Simulation summary

monoclinic HfO₂, C_O-Si_Hf complex, charge -1, spin 1/2, on the O site with 4 Hf at a mean 2.20 Å, about C1 symmetry, nucleus: O with 1 Si at 1.66 Å and 2 Hf at 2.06 to 2.14 Å, 2.74 Å from the atom with the most spin by HSE06 (remark: this charge is never the stable one) -> ¹⁷O HFC principal value Aii (lowest in magnitude) -4.24 MHz, principal component of A(¹⁷O) with the second-largest magnitude -4.27 MHz, ¹⁷O principal hyperfine coupling constant (largest in magnitude) -11.1 MHz, A_iso^core(¹⁷O) 1.52 MHz
a-GaZnO (Ga:Zn = 2:1), O atom (bonded to 2 Ga and 1 Zn; 2.81 Å from the defect) at an O vacancy (charge +2; the missing O was bonded to 3 Ga and 1 Zn; nearest metals Ga at 2.4 Å, Ga at 2.4 Å, Ga at 2.5 Å, Zn at 2.7 Å and Zn at 3.0 Å) by LAK on r2SCAN geometries (remark: such values missed their lab check; a learned potential made the glass; includes a lasting rearrangement of the glass) -> nuclear quadrupole coupling constant C_Q of ¹⁷O -5.22 MHz
AlTa₂C (space group #194), vacancy-assisted Fe migration, substitutional on the Al site, paired with V_Al by RPBE on r2SCAN geometries (remark: the same calculation in r2SCAN missed its lab check) -> diffusion activation energy at constant vacancy concentration 0.89 eV
alpha-Al2O3 (space group R-3c), Os on Al's site, charge -2, spin 1/2, about C1 symmetry, nucleus: Os with 6 O at 2.08 to 2.39 Å, part of the defect and with the most spin by PBEsol on HSE06 geometries (remark: this charge is never the stable one) -> site spin magnetisation (Voronoi-cell integration) 0.562 electrons
Rh (space group #225), C_i-F_Rh defect pair (F off-center), supercell with 108 lattice sites by r²SCAN (remark: not checked against measurements; may include binding to the vacancy beside F; only an order of magnitude, with no vibrational entropy) -> log₁₀ Keq for the pairing reaction X + Y ⇌ XY at 100 °C (dilute limit, concentrations normalized per host atom) 6.4, log₁₀ Keq for the pairing reaction X + Y ⇌ XY at 400 °C (dilute limit, concentrations normalized per host atom) 3.8
surface dissociation step HN(CH₃)₂* + * → N(CH₃)₂* + H* on Si/Ti-terminated Ti₅Si₃(0001) by r2SCAN+rVV10//rev-vdW-DF2 (remark: the same calculation in rev-vdW-DF2 missed its lab check; run without spin, with rev-vdW-DF2's change with spin added; the program warned about an electronic state) -> transition-state energy relative to the adsorbed reactant 0.80 eV, apparent activation barrier, referenced to the gas-phase reactant -0.73 eV
HfO₂/GaAs(110) with As_Ga near the interface, 4.9 Å into the GaAs from interface 2, lower (110) GaAs surface against HfO₂, 4 As nearest neighbours by HISS (remark: one site in one model; the same calculation in HSE06 missed its lab check) -> Hubbard U of the defect level, U_eff, with q = +1 as the middle charge state 0.40 eV, Hubbard U of the defect level, U_eff, with q = 0 as the middle charge state 0.94 eV, Hubbard U of the defect level, U_eff, with q = -1 as the middle charge state -0.65 eV
Ni substituting for Ir at the Σ5 (310)[001] symmetric tilt grain boundary in CsCl-type IrAl, substituting for Ir 1.3 Å from the boundary plane, one solute atom per 0.85 nm² by r²SCAN (remark: not checked against measurements) -> E_seg relative to a substitutional site in bulk IrAl (negative if bound) -0.24 eV
TS of the ligand exchange Ti(CH₃)Cl₃(g) + BCl₃(g) → TiCl₄(g) + BCl₂CH₃(g), singlet-state reaction by ωB97X-D3(BJ) -> abs(ν_imag) 247 cm⁻¹, Ti–Cl distance for the extra bond between the two reactants 2.81 Å, Mayer bond order of the extra titanium–chlorine bond connecting the two reactant fragments 0.25, sum of Hirshfeld atomic charges Σq over the fragment from reactant 1 -0.21 e
a-InZnO (In:Zn = 1:3), Zn atom (bonded to 4 O and 1 H; to 4 O without the defect; 1.79 Å from the defect) at an O vacancy with one H 2.4 Å away (charge -1; as H on metal; the missing O was bonded to 1 In and 3 Zn; the metals nearest to the vacant site are In at 1.7 Å, Zn at 1.8 Å, Zn at 2.0 Å, Zn at 2.3 Å and In at 3.3 Å) by r²SCAN (remark: not checked against measurements; a learned potential made the glass; it may ionize in a larger cell; metals trap two of the electrons, and in HSE06 such forms are almost never as stable as charge +1; without the cell's charged background, about 0.2 eV higher per unit of positive charge; with the core hole its sign may differ) -> initial-state Zn 1s core-level binding energy shift relative to the Zn average in the defect-free film 0.31 eV, Zn 1s binding energy shift without final-state effects, relative to the same atom in the absence of the defect -0.43 eV
CH₃CH₂I(ads) → C₂H₅(ads) + I(ads) on Mo(110) at a N(CH₃)₂ precoverage of 4.5 nm⁻², simulation cell of 1.12 nm² in the surface plane by harmonic transition-state theory on rev-vdW-DF2 (remark: this method missed its lab check on clean surfaces' barriers; the layer rearranges into a higher form than its reference, and a lower one may exist; the barrier may be too low, as DFT didn't follow the whole path) -> log10 of the site-normalized backward rate constant in s⁻¹ at unit coverages, 300 °C -0.4
aqueous equilibrium [Ni(C2H4NO2)2(H2O)2] + C2H4NO2⁻ ⇌ [Ni(C2H4NO2)3]⁻ + 2 H2O, ligand, in any protonation state: glycinate by ωB97M-V/C-PCM//B3LYP-D4 with no outer waters (remark: the same calculation in ωB97M-V/SMD missed its lab check) -> log10 of the complex formation constant at 25 °C 11.0
(0001)-oriented SiO₂ in the α-quartz phase with an uncovered, siloxane-bridged surface, reaction N2H4 → NHNH2* + H* (dissociative adsorption), periodic cell with a 1.44 nm² cross section by HSE06-D3(BJ)//r2SCAN+rVV10 (remark: not checked against measurements) -> adsorption energy prior to reaction (negative values indicate binding) -0.33 eV, reaction energy from the separated reactants to the product, at the best site found -0.25 eV
cubic In₂O₃, Se_O center, total magnetic moment 1 μB for q = +5 and 0 μB for q = +4 by HSE06 (remark: it has rearranged away from the named sites; one charge is never the lowest (negative U); an unsure charge correction; the host also self-traps holes; such barriers missed their lab check, and real ones can be far lower) -> classical hole-capture energy barrier from the crossing of the configuration-coordinate curves, initial charge +4 0.18 eV, Marcus-theory energy barrier to hole capture, initial charge +4 0.17 eV
nitrogen dangling bond with two Si neighbours and one Ga neighbour plus an added F atom, near the interface of Si₃N₄ grown on the polar faces of Al₀.₂₅Ga₀.₇₅N, 1.1 Å deep in a-Si₃N₄ beyond interface no. 1 (metal-polar Al₀.₂₅Ga₀.₇₅N(0001)) by TASK (remark: one site in one model; one charge is only metastable; the glass itself may hold the carrier; a lower structure may be missing; a nearby site is lower; a lower state of another sort isn't counted; the carrier is trapped on other atoms nearby; the same calculation in HSE06 missed its lab check) -> +1/0 CTL relative to the Al₀.₂₅Ga₀.₇₅N VBM 0.43 eV
Al–CH₃CH(CH₂)CH₃ bond scission in surface-bound Al(CH₃CH(CH₂)CH₃)3, yielding Al(CH₃CH(CH₂)CH₃)2* and CH₃CH(CH₂)CH₃*, on Al/Ni-terminated NiAl(110) with a coadsorbed PF₃ layer of 1.8 per nm², simulation cell of 1.64 nm² in the surface plane by r2SCAN+rVV10//rev-vdW-DF2 (remark: the same calculation in rev-vdW-DF2 missed its lab check on clean surfaces' barriers; the saddle has no imaginary mode on a rigid slab) -> apparent activation barrier, referenced to the gas-phase reactant -1.45 eV
a-InGaO (In:Ga = 3:1), O atom (bonded to 3 In; 3.93 Å from the defect) at interstitial H (charge -1; as a hydroxyl; nearest metals In at 2.5 Å, In at 2.5 Å, In at 2.8 Å, In at 3.0 Å and In at 3.3 Å) by LAK on r2SCAN geometries (remark: such values missed their lab check; a learned potential made the glass; it may ionize in a larger cell; metals trap two of the electrons, and in HSE06 such forms are almost never as stable as charge +1; includes a lasting rearrangement of the glass) -> nuclear quadrupole coupling constant C_Q of ¹⁷O 3.64 MHz
H₂O₂* dissociation to 2 OH* on Ir(111) pre-covered with 7.8 Cl atoms/nm², simulation cell of 1.03 nm² in the surface plane by harmonic transition-state theory on RPBE//rev-vdW-DF2 (remark: the saddle has no imaginary mode on a rigid slab; the layer rearranges into a higher form than its reference, and a lower one may exist; the search may have missed a lower arrangement of the layer; any barrier to entering the layer is left out; the saddle is mainly another motion than the bond's breaking) -> log10(reaction probability per collision from the gas) at 300 °C, site blocking by the layer ignored -9.1
wz-AlN:Zn,Zr with 8.33% Zn and 8.33% Zr as percentages of all cation sites, (0001)-oriented film at -1% epitaxial strain, biaxial, one Al₄₀Zn₄Zr₄N₄₈ special quasirandom structure, uniform switching through the hexagonal layered (h-BN-type) phase by HSE06 on r2SCAN+rVV10 geometries -> calculated band-gap energy (at the transition state) 2.93 eV
GaAs, C_As-S_As complex, charge 0, Cs symmetry, local vibrational mode: the 3rd highest of 3, mainly a stretch of Ga-C by HSE06 at r2SCAN's lattice -> harmonic wavenumber for a supercell of 64 lattice sites with single-k-point sampling 551 cm⁻¹
single Pd atom adsorbed on Ru(0001) with a monolayer of H in the fcc hollow sites by rev-vdW-DF2 (remark: the same calculation in r2SCAN+rVV10 missed its lab check on barriers) -> minimum activation energy for surface diffusion by hopping 0.319 eV
the reaction SiCl3OC(CH3)(CHC(CH3)(O))* → SiCl2OC(CH3)(CHC(CH3)(O))* + Cl* on Sc/Si-terminated ScSi(010) (axes c < a < b) by rev-vdW-DF2 (remark: not checked against measurements; a lower, chelated state may have been missed) -> reaction energy E_rxn, non-interacting separate adsorbates -2.40 eV
RuSi (space group Pm-3m), Ni migration by the vacancy mechanism, on Ru's site, paired with a vacancy of Ru by PBEsol on r2SCAN geometries (remark: not checked against measurements) -> solute–vacancy binding energy (positive = attractive) 0.28 eV
gaseous AsOF3, name: trifluorooxoarsenic by binary-encounter-Bethe (BEB) theory on G0W0 levels//ωB97X-D3(BJ) (remark: not checked against measurements) -> electron-impact TICS at 200 eV 6.77 Å², electron-impact TICS at 500 eV 4.43 Å², electron-impact TICS at 1000 eV 2.81 Å²